First-principles data

LAK gives TaNbRu₆ in #123 (remark: doubtful: it includes the strain energy of another functional's geometry) a formation energy of -0.1 eV/atom.